Within DFT-PBEsol, tetragonal Ti3CuZn2 in P4/mmm (remark: without LO-TO splitting) is found to have a highest Γ-point phonon frequency of 243 1/cm.
Within DFT-r2SCAN, a monoclinic IrSiTe(010) slab in P2_1/c (6.3 Å thin film) is found to have a surface energy per unit area of 1.36 J/m².
Within DFT-PBEsol, Ir substituting for Si in Si2N2O in Cmc21 (1 in 24) (remark: doubtful: the cell isn't fully relaxed) is found to have a ΔE_sub of 8.32 eV.
Within DFT-PBEsol, orthorhombic Sc2ZrNiCu2Ga3 in Amm2 is found to have an electronic density of states near the Fermi level (within about 0.4 eV) of 0.525 states/eV per atom and a highest phonon frequency at q = 0 for the cell used in the calculation of 249.3 1/cm.